Computed values

r2SCAN run on Y2ScGe2 (Immm, No. 71) finished: free-carrier plasma frequency = 2.18 eV, r.m.s. Fermi speed = 3.19 ×10⁵ m/s, interconnect figure of merit ρλ = 39.9 ×10⁻¹⁶ Ω m², plasma frequency along the direction where it is lowest = 1.16 eV, plasma frequency along the direction where it is highest = 3.24 eV, electrical resistivity times electron mean free path (ρ·λ) for transport along the best axis = 22.2 ×10⁻¹⁶ Ω m²
r2SCAN run on Mn3Ge (Pmmn, No. 59) finished: free-carrier plasma frequency = 3.17 eV, r.m.s. Fermi speed = 3.15 ×10⁵ m/s, interconnect figure of merit ρλ = 16.5 ×10⁻¹⁶ Ω m², plasma frequency along the direction where it is lowest = 2.63 eV, plasma frequency along the direction where it is highest = 3.53 eV, electrical resistivity times electron mean free path (ρ·λ) for transport along the best axis = 13.3 ×10⁻¹⁶ Ω m²
r2SCAN run on Y6Pt5Au (Cmmm) finished: free-carrier plasma frequency = 6.16 eV, r.m.s. Fermi speed = 7.60 ×10⁵ m/s, interconnect figure of merit ρλ = 10.1 ×10⁻¹⁶ Ω m², plasma frequency along the direction where it is lowest = 6.03 eV, plasma frequency along the direction where it is highest = 6.25 eV, electrical resistivity times electron mean free path (ρ·λ) for transport along the best axis = 9.85 ×10⁻¹⁶ Ω m²
r2SCAN run on Pt3Sn4 (C2/m, No. 12) finished: free-carrier plasma frequency = 4.75 eV, r.m.s. Fermi speed = 7.75 ×10⁵ m/s, interconnect figure of merit ρλ = 17.7 ×10⁻¹⁶ Ω m², plasma frequency along the direction where it is lowest = 3.19 eV, plasma frequency along the direction where it is highest = 5.72 eV, electrical resistivity times electron mean free path (ρ·λ) for transport along the best axis = 12.5 ×10⁻¹⁶ Ω m²
r2SCAN run on NiSn4 (Ccce, No. 68) finished: free-carrier plasma frequency = 5.03 eV, r.m.s. Fermi speed = 6.97 ×10⁵ m/s, interconnect figure of merit ρλ = 14.9 ×10⁻¹⁶ Ω m², plasma frequency along the direction where it is lowest = 4.94 eV, plasma frequency along the direction where it is highest = 5.10 eV, electrical resistivity times electron mean free path (ρ·λ) for transport along the best axis = 14.7 ×10⁻¹⁶ Ω m²
r2SCAN run on Sc6MgPt5 (Immm, No. 71) finished: free-carrier plasma frequency = 3.76 eV, r.m.s. Fermi speed = 3.85 ×10⁵ m/s, interconnect figure of merit ρλ = 14.8 ×10⁻¹⁶ Ω m², plasma frequency along the direction where it is lowest = 3.00 eV, plasma frequency along the direction where it is highest = 4.20 eV, electrical resistivity times electron mean free path (ρ·λ) for transport along the best axis = 12.4 ×10⁻¹⁶ Ω m²
r2SCAN run on AcAg2Ge2 (I4/mmm, No. 139) finished: free-carrier plasma frequency = 4.41 eV, r.m.s. Fermi speed = 8.01 ×10⁵ m/s, interconnect figure of merit ρλ = 21.0 ×10⁻¹⁶ Ω m², plasma frequency along the direction where it is lowest = 4.31 eV, plasma frequency along the direction where it is highest = 4.46 eV, electrical resistivity times electron mean free path (ρ·λ) for transport along the best axis = 19.4 ×10⁻¹⁶ Ω m²
r2SCAN run on BaNi5Sb3 (Cmcm) finished: free-carrier plasma frequency = 2.73 eV, r.m.s. Fermi speed = 3.12 ×10⁵ m/s, interconnect figure of merit ρλ = 21.6 ×10⁻¹⁶ Ω m², plasma frequency along the direction where it is lowest = 2.03 eV, plasma frequency along the direction where it is highest = 3.16 eV, electrical resistivity times electron mean free path (ρ·λ) for transport along the best axis = 16.2 ×10⁻¹⁶ Ω m²
r2SCAN run on SrInAl (C2/m, No. 12) finished: free-carrier plasma frequency = 2.64 eV, r.m.s. Fermi speed = 5.49 ×10⁵ m/s, interconnect figure of merit ρλ = 42.0 ×10⁻¹⁶ Ω m², plasma frequency along the direction where it is lowest = 2.04 eV, plasma frequency along the direction where it is highest = 3.11 eV, electrical resistivity times electron mean free path (ρ·λ) for transport along the best axis = 32.6 ×10⁻¹⁶ Ω m²
r2SCAN run on ScNbRh6 (P-6m2, No. 187) finished: free-carrier plasma frequency = 4.95 eV, r.m.s. Fermi speed = 4.59 ×10⁵ m/s, interconnect figure of merit ρλ = 10.0 ×10⁻¹⁶ Ω m², plasma frequency along the direction where it is lowest = 4.93 eV, plasma frequency along the direction where it is highest = 4.99 eV, electrical resistivity times electron mean free path (ρ·λ) for transport along the best axis = 9.51 ×10⁻¹⁶ Ω m²
r2SCAN run on Mn2Pd8P (Immm, No. 71) finished: free-carrier plasma frequency = 3.37 eV, r.m.s. Fermi speed = 4.52 ×10⁵ m/s, interconnect figure of merit ρλ = 20.8 ×10⁻¹⁶ Ω m², plasma frequency along the direction where it is lowest = 2.56 eV, plasma frequency along the direction where it is highest = 3.88 eV, electrical resistivity times electron mean free path (ρ·λ) for transport along the best axis = 15.9 ×10⁻¹⁶ Ω m²
r2SCAN run on YZr4Ru5 (P4/mmm) finished: free-carrier plasma frequency = 4.27 eV, r.m.s. Fermi speed = 6.93 ×10⁵ m/s, interconnect figure of merit ρλ = 19.9 ×10⁻¹⁶ Ω m², plasma frequency along the direction where it is lowest = 3.59 eV, plasma frequency along the direction where it is highest = 4.58 eV, electrical resistivity times electron mean free path (ρ·λ) for transport along the best axis = 17.2 ×10⁻¹⁶ Ω m²
r2SCAN run on Sr2MnRh3Sb4 (P-4m2, No. 115) finished: free-carrier plasma frequency = 3.62 eV, r.m.s. Fermi speed = 4.73 ×10⁵ m/s, interconnect figure of merit ρλ = 19.1 ×10⁻¹⁶ Ω m², plasma frequency along the direction where it is lowest = 1.46 eV, plasma frequency along the direction where it is highest = 4.31 eV, electrical resistivity times electron mean free path (ρ·λ) for transport along the best axis = 13.8 ×10⁻¹⁶ Ω m²
r2SCAN run on Zr4FeN2 (Cmcm) finished: free-carrier plasma frequency = 2.03 eV, r.m.s. Fermi speed = 2.43 ×10⁵ m/s, interconnect figure of merit ρλ = 30.8 ×10⁻¹⁶ Ω m², plasma frequency along the direction where it is lowest = 0.99 eV, plasma frequency along the direction where it is highest = 2.74 eV, electrical resistivity times electron mean free path (ρ·λ) for transport along the best axis = 17.9 ×10⁻¹⁶ Ω m²
r2SCAN run on VRh3Pt12 (P4/mmm, No. 123) finished: free-carrier plasma frequency = 5.03 eV, r.m.s. Fermi speed = 3.28 ×10⁵ m/s, interconnect figure of merit ρλ = 7.34 ×10⁻¹⁶ Ω m², plasma frequency along the direction where it is lowest = 4.08 eV, plasma frequency along the direction where it is highest = 5.44 eV, electrical resistivity times electron mean free path (ρ·λ) for transport along the best axis = 6.46 ×10⁻¹⁶ Ω m²
r2SCAN run on ZrPtIn (P-62c, No. 190) finished: free-carrier plasma frequency = 1.51 eV, r.m.s. Fermi speed = 2.10 ×10⁵ m/s, interconnect figure of merit ρλ = 49.1 ×10⁻¹⁶ Ω m², plasma frequency along the direction where it is lowest = 1.03 eV, plasma frequency along the direction where it is highest = 2.17 eV, electrical resistivity times electron mean free path (ρ·λ) for transport along the best axis = 27.1 ×10⁻¹⁶ Ω m²